DFT results

Crystal; Case; Theory; Remark; Result
Ga in place of one Al atom 2.4 Å below the Al(111) surface; -; r2SCAN+rVV10 on rescaled rev-vdW-DF2 geometries; the same calculation in rev-vdW-DF2 missed its lab check on pure metals; "substitution energy (Ga taken from gaseous GaH3 minus 3/2 H2, Al returned to solid Al) -1.39 eV; segregation energy (from the like site 4.7 Å deep, negative if this site is favored) -0.02 eV"
single O-for-Al substitution 4.1 Å under the mixed Al–Co termination of CoAl(110); O moves off-site on relaxation; RPBE on rescaled rev-vdW-DF2 geometries; the same calculation in rev-vdW-DF2 missed its lab check on pure metals; substitution energy (O taken from gaseous H2O minus H2, Al returned to solid Al) 4.73 eV
Mo replacing one Si atom at a depth of 0.6 Å in Ni-terminated δ-Ni₂Si(100); indexed with b < a < c; rev-vdW-DF2; "this method missed its lab check on pure metals; the clean slab may be magnetic"; substitution energy (Mo taken from solid Mo, Si returned to solid Si) 2.51 eV
single Cu-for-Ni substitution 0.5 Å under the mixed Ni–Si termination of NiSi(111); indexed with b < a < c; r2SCAN+rVV10 on rescaled rev-vdW-DF2 geometries; the same calculation in rev-vdW-DF2 missed its lab check on pure metals; "substitution energy (Cu taken from solid Cu, Ni returned to ferromagnetic solid Ni) 0.71 eV; segregation energy (from the like site 4.0 Å deep, negative if this site is favored) -0.58 eV"
In in place of one Ru atom 2.2 Å below the Ru/Si-terminated CsCl-type RuSi(110) surface; -; BEEF-vdW on rescaled rev-vdW-DF2 geometries; the same calculation in rev-vdW-DF2 missed its lab check on pure metals; "substitution energy (In taken from gaseous InH3 minus 3/2 H2, Ru returned to solid Ru) 1.57 eV; segregation energy (from the like site 4.2 Å deep, negative if this site is favored) -0.93 eV"
hydrogen replacing one aluminum atom in the outermost layer of the (111) surface of Al₃Sc terminated by aluminum and scandium; H sits at the side of the vacancy, whose formation is included; BEEF-vdW on rescaled rev-vdW-DF2 geometries; "the same calculation in rev-vdW-DF2 missed its lab check on pure metals; metastable, as the impurity lies lower away from the site"; "substitution energy (H taken from gaseous ½ H2, Al returned to solid Al) 0.76 eV; segregation energy (from the like site 4.9 Å deep, negative if this site is favored) -1.03 eV"
single Zn-for-Al substitution 2.2 Å under the mixed Al–Ir termination of IrAl(110); -; RPBE on rescaled rev-vdW-DF2 geometries; the same calculation in rev-vdW-DF2 missed its lab check on pure metals; "substitution energy (Zn taken from solid Zn, Al returned to solid Al) 1.56 eV; segregation energy (from the like site 4.4 Å deep, negative if this site is favored) 0.20 eV"
O in place of one Si atom 5.4 Å below the Si-terminated C49-TiSi2(021) surface; axes a < c < b; RPBE on rescaled rev-vdW-DF2 geometries; "the same calculation in rev-vdW-DF2 missed its lab check on pure metals; the real surface would probably be partly covered by its own adatoms"; substitution energy (O taken from gaseous H2O minus H2, Si returned to solid Si) 1.90 eV
Ta(110) with one top-layer Ta atom replaced by Al; -; BEEF-vdW on rescaled rev-vdW-DF2 geometries; the same calculation in rev-vdW-DF2 missed its lab check on pure metals; "substitution energy (Al taken from solid Al, Ta returned to solid Ta) -0.84 eV; segregation energy (from the like site 4.6 Å deep, negative if this site is favored) -0.51 eV"
Sb in place of one Si atom 4.4 Å below the Si-terminated tetragonal MoSi2(112) surface; -; RPBE on rescaled rev-vdW-DF2 geometries; the same calculation in rev-vdW-DF2 missed its lab check on pure metals; substitution energy (Sb taken from gaseous SbH3 minus 3/2 H2, Si returned to solid Si) 0.83 eV
indium incorporated at one lattice site of the silicon plane that terminates the (112) surface of tetragonal WSi₂; -; rev-vdW-DF2; this method missed its lab check on pure metals; "substitution energy (In taken from gaseous InH3 minus 3/2 H2, Si returned to solid Si) -2.27 eV; segregation energy (from the like site 4.4 Å deep, negative if this site is favored) -2.51 eV"
O-substituted RuAl(100) (Al-terminated, one Al → O, site depth 5.8 Å); O moves off-site on relaxation; rev-vdW-DF2; this method missed its lab check on pure metals; substitution energy (O taken from gaseous H2O minus H2, Al returned to solid Al) 4.73 eV
As-substituted TaSi₂(101̄2) (Si-terminated, one Si → As, site depth 0.4 Å); -; RPBE on rescaled rev-vdW-DF2 geometries; the same calculation in rev-vdW-DF2 missed its lab check on pure metals; "substitution energy (As taken from gaseous AsH3 minus 3/2 H2, Si returned to solid Si) -1.13 eV; segregation energy (from the like site 4.2 Å deep, negative if this site is favored) -1.33 eV"
one aluminum atom incorporated on the silicon sublattice of ScSi at 2.1 Å below the scandium-terminated (010) face; axes c < a < b; RPBE on rescaled rev-vdW-DF2 geometries; "the same calculation in rev-vdW-DF2 missed its lab check on pure metals; run without spin, though it may be magnetic"; substitution energy (Al taken from solid Al, Si returned to solid Si) 0.72 eV
O substituting for one Ti atom at a depth of 4.2 Å in Al-terminated γ-TiAl(110); Miller indices refer to the four-atom cell, O relaxes away from the lattice site; rev-vdW-DF2; this method missed its lab check on pure metals; substitution energy (O taken from gaseous H2O minus H2, Ti returned to solid Ti) 0.02 eV
substitutional Ag at the Ni site 4.2 Å below the Al/Ni-terminated NiAl(110) surface; -; r2SCAN+rVV10 on rescaled rev-vdW-DF2 geometries; the same calculation in rev-vdW-DF2 missed its lab check on pure metals; substitution energy (Ag taken from solid Ag, Ni returned to ferromagnetic solid Ni) 1.86 eV
one tantalum atom incorporated on the platinum sublattice of PtSi at 4.0 Å below the silicon-terminated (011) face; indexed with b < a < c; BEEF-vdW on rescaled rev-vdW-DF2 geometries; the same calculation in rev-vdW-DF2 missed its lab check on pure metals; substitution energy (Ta taken from solid Ta, Pt returned to solid Pt) 1.07 eV
one phosphorus atom incorporated on the aluminum sublattice in the outermost plane of the aluminum-terminated (110) face of Al₃Ta; -; rev-vdW-DF2; this method missed its lab check on pure metals; "substitution energy (P taken from gaseous PH3 minus 3/2 H2, Al returned to solid Al) -0.56 eV; segregation energy (from the like site 5.3 Å deep, negative if this site is favored) -0.90 eV"
substitutional Cu on the W site in amorphous Ni₅₅W₄₅; average over sites; RPBE on r2SCAN geometries; "not checked against measurements; a learned potential made the glass; only 1 site gave a value"; substitution energy (against bulk Cu and bulk W) 0.67 eV
ferromagnetic Ni(100) with one Ni atom at a depth of 3.4 Å replaced by P; -; rev-vdW-DF2; this method missed its lab check on pure metals; "substitution energy (P taken from gaseous PH3 minus 3/2 H2, Ni returned to ferromagnetic solid Ni) -1.29 eV; segregation energy (from the like site 5.2 Å deep, negative if this site is favored) 0.02 eV"
one nickel atom incorporated on the iridium sublattice of IrSi at 0.6 Å below the silicon-terminated (011) face; indexed with b < a < c; BEEF-vdW on rescaled rev-vdW-DF2 geometries; the same calculation in rev-vdW-DF2 missed its lab check on pure metals; "substitution energy (Ni taken from ferromagnetic solid Ni, Ir returned to solid Ir) 0.06 eV; segregation energy (from the like site 3.5 Å deep, negative if this site is favored) -0.03 eV"
stepped Mo(321) with one Mo atom at a depth of 0.7 Å replaced by Pt; -; r2SCAN+rVV10 on rescaled rev-vdW-DF2 geometries; the same calculation in rev-vdW-DF2 missed its lab check on pure metals; "substitution energy (Pt taken from solid Pt, Mo returned to solid Mo) -0.73 eV; segregation energy (from the like site 4.0 Å deep, negative if this site is favored) -1.03 eV"
substitutional Rh on the Ru site in amorphous Ru₅₀Ti₅₀; average over sites; r2SCAN; "not checked against measurements; a learned potential made the glass"; substitution energy (against bulk Rh and bulk Ru) -0.49 eV
Al in place of one Ir atom 1.8 Å below the Ir(100) surface; -; rev-vdW-DF2; "this method missed its lab check on pure metals; the real surface reconstructs, unlike this one"; "substitution energy (Al taken from solid Al, Ir returned to solid Ir) -1.48 eV; segregation energy (from the like site 3.8 Å deep, negative if this site is favored) -0.22 eV"
Ga in place of one Cu atom 1.2 Å below the Cu(110) surface; -; RPBE on rescaled rev-vdW-DF2 geometries; the same calculation in rev-vdW-DF2 missed its lab check on pure metals; "substitution energy (Ga taken from gaseous GaH3 minus 3/2 H2, Cu returned to solid Cu) -1.62 eV; segregation energy (from the like site 3.7 Å deep, negative if this site is favored) -0.12 eV"
substitutional Ru on the W site in amorphous W₂N; average over sites; r2SCAN; "not checked against measurements; a learned potential made the glass"; substitution energy (against bulk Ru and bulk W) -0.14 eV
Al-terminated θ-CuAl₂(001) with one Cu atom 1.0 Å below the surface replaced by O; O moves off-site on relaxation; RPBE on rescaled rev-vdW-DF2 geometries; the same calculation in rev-vdW-DF2 missed its lab check on pure metals; substitution energy (O taken from gaseous H2O minus H2, Cu returned to solid Cu) -0.65 eV
Mg-substituted NiSi₂(111) (Si-terminated, one Si → Mg, site depth 4.6 Å); -; rev-vdW-DF2; this method missed its lab check on pure metals; substitution energy (Mg taken from solid Mg, Si returned to solid Si) -0.37 eV
I_Ru in Ru(101̄0) (site depth 3.0 Å); -; RPBE on rescaled rev-vdW-DF2 geometries; the same calculation in rev-vdW-DF2 missed its lab check on pure metals; "substitution energy (I taken from gaseous HI minus ½ H2, Ru returned to solid Ru) 4.37 eV; segregation energy (from the like site 4.6 Å deep, negative if this site is favored) 0.13 eV"
substitutional O at the Ti site 0.2 Å below the Si/Ti-terminated Ti₅Si₃(0001) surface; O moves off-site on relaxation; rev-vdW-DF2; this method missed its lab check on pure metals; substitution energy (O taken from gaseous H2O minus H2, Ti returned to solid Ti) -1.63 eV
I in place of one N atom 4.8 Å below the N-terminated ε-TaN(10-11) surface; -; rev-vdW-DF2; this method missed its lab check on pure metals; substitution energy (I taken from gaseous HI minus ½ H2, N returned to gaseous NH3 minus 3/2 H2) 10.54 eV
W(110) with one top-layer W atom replaced by Sb; -; rev-vdW-DF2; this method missed its lab check on pure metals; "substitution energy (Sb taken from gaseous SbH3 minus 3/2 H2, W returned to solid W) -2.87 eV; segregation energy (from the like site 4.4 Å deep, negative if this site is favored) -3.56 eV"